We ran DFT (r2SCAN) on CaAg3In2 (C2/m) and found that its CIELAB lightness L* is 85, its CIELAB red-green coordinate a* is -1, its CIELAB b* (+ yellow, − blue) is 3 and its chroma in the CIE L*a*b* colour space is 3. When hexagonal Bi2SiZr6 (No. 189) is calculated with DFT (r2SCAN), the CIELAB lightness L* is 78, the CIELAB red-green coordinate a* is 3, the CIELAB b* (+ yellow, − blue) is 19 and the chroma in the CIE L*a*b* colour space is 20. We ran DFT (r2SCAN) on cubic AuLaMgSn (No. 216) and found that its CIELAB lightness L* is 83, its CIELAB red-green coordinate a* is -2, its CIELAB b* (+ yellow, − blue) is 7 and its chroma in the CIE L*a*b* colour space is 7. We ran DFT (r2SCAN) on monoclinic Ga2In2Mg7 (No. 12) and found that its CIELAB lightness L* is 92, its CIELAB red-green coordinate a* is 0.00, its CIELAB b* (+ yellow, − blue) is -1 and its chroma in the CIE L*a*b* colour space is 1. We ran DFT (r2SCAN) on tetragonal Au2SnSr3 (No. 123) and found that its CIELAB lightness L* is 78, its CIELAB red-green coordinate a* is 3, its CIELAB b* (+ yellow, − blue) is 18 and its chroma in the CIE L*a*b* colour space is 18. When hexagonal In3PdRhTi3 (No. 174) is calculated with DFT (r2SCAN), the CIELAB lightness L* is 78, the CIELAB red-green coordinate a* is -2, the CIELAB b* (+ yellow, − blue) is 5 and the chroma in the CIE L*a*b* colour space is 6. We ran DFT (r2SCAN) on cubic NSn2Ti6 (No. 225) and found that its CIELAB lightness L* is 77, its CIELAB red-green coordinate a* is 1, its CIELAB b* (+ yellow, − blue) is 5 and its chroma in the CIE L*a*b* colour space is 5. We ran r2SCAN+rVV10 on monoclinic BaSb4Sr (No. 6) and found that its CIELAB lightness L* is 72, its CIELAB red-green coordinate a* is 0.00, its CIELAB b* (+ yellow, − blue) is -5 and its chroma in the CIE L*a*b* colour space is 5. When cubic Laves phase PuNi2 (Fd-3m) is calculated with DFT (r2SCAN), the CIELAB lightness L* is 80, the CIELAB red-green coordinate a* is 4, the CIELAB b* (+ yellow, − blue) is 1 and the chroma in the CIE L*a*b* colour space is 4. When tetragonal Al2CaPdPt (No. 129) is calculated with DFT (r2SCAN), the CIELAB lightness L* is 85, the CIELAB red-green coordinate a* is 1, the CIELAB b* (+ yellow, − blue) is 6 and the chroma in the CIE L*a*b* colour space is 6. We ran DFT (r2SCAN) on hexagonal B4LuNb (No. 191) and found that its CIELAB lightness L* is 78, its CIELAB red-green coordinate a* is 0.00, its CIELAB b* (+ yellow, − blue) is 3 and its chroma in the CIE L*a*b* colour space is 3. When hexagonal LaPPt (No. 194) is calculated with DFT (r2SCAN), the CIELAB lightness L* is 68, the CIELAB red-green coordinate a* is 6, the CIELAB b* (+ yellow, − blue) is -1 and the chroma in the CIE L*a*b* colour space is 6. We ran DFT (r2SCAN) on hexagonal Ca2LaSi6 (No. 191) and found that its CIELAB lightness L* is 81, its CIELAB red-green coordinate a* is 6, its CIELAB b* (+ yellow, − blue) is 17 and its chroma in the CIE L*a*b* colour space is 18. When hexagonal Co6Ge2P (No. 189) is calculated with DFT (r2SCAN), the CIELAB lightness L* is 78, the CIELAB red-green coordinate a* is 3, the CIELAB b* (+ yellow, − blue) is 4 and the chroma in the CIE L*a*b* colour space is 5. We ran DFT (r2SCAN) on orthorhombic PtYZn (No. 63) and found that its CIELAB lightness L* is 78, its CIELAB red-green coordinate a* is -1, its CIELAB b* (+ yellow, − blue) is 14 and its chroma in the CIE L*a*b* colour space is 14. When orthorhombic NiYZn (No. 62) is calculated with DFT (r2SCAN), the CIELAB lightness L* is 80, the CIELAB red-green coordinate a* is 2, the CIELAB b* (+ yellow, − blue) is -4 and the chroma in the CIE L*a*b* colour space is 4. When tetragonal GaInSr2 (No. 123) is calculated with DFT (r2SCAN), the CIELAB lightness L* is 79, the CIELAB red-green coordinate a* is 6, the CIELAB b* (+ yellow, − blue) is -7 and the chroma in the CIE L*a*b* colour space is 9. We ran DFT (r2SCAN) on Mg2HfPd2 (Cmmm) and found that its CIELAB lightness L* is 76, its CIELAB red-green coordinate a* is 7, its CIELAB b* (+ yellow, − blue) is 8 and its chroma in the CIE L*a*b* colour space is 10. When La2Pt4AuGe3 (P-4m2) is calculated with DFT (r2SCAN), the CIELAB lightness L* is 73, the CIELAB red-green coordinate a* is -2, the CIELAB b* (+ yellow, − blue) is 2 and the chroma in the CIE L*a*b* colour space is 3. When orthorhombic AuCaGe (No. 44) is calculated with DFT (r2SCAN), the CIELAB lightness L* is 76, the CIELAB red-green coordinate a* is -2, the CIELAB b* (+ yellow, − blue) is -2 and the chroma in the CIE L*a*b* colour space is 3. When hexagonal Ga3Mg3Sn (No. 176) is calculated with DFT (r2SCAN), the CIELAB lightness L* is 93, the CIELAB red-green coordinate a* is 0.00, the CIELAB b* (+ yellow, − blue) is 0.00 and the chroma in the CIE L*a*b* colour space is 0.00. When tetragonal La2OScY (No. 123) is calculated with r2SCAN+rVV10, the CIELAB lightness L* is 82, the CIELAB red-green coordinate a* is 0.00, the CIELAB b* (+ yellow, − blue) is 1 and the chroma in the CIE L*a*b* colour space is 1. We ran DFT (r2SCAN) on tetragonal Ca4In3Sn (No. 123) and found that its CIELAB lightness L* is 82, its CIELAB red-green coordinate a* is 7, its CIELAB b* (+ yellow, − blue) is 6 and its chroma in the CIE L*a*b* colour space is 10. We ran DFT (r2SCAN) on Au6Ge2Sb (C2/m) and found that its CIELAB lightness L* is 92, its CIELAB red-green coordinate a* is -1, its CIELAB b* (+ yellow, − blue) is 2 and its chroma in the CIE L*a*b* colour space is 2.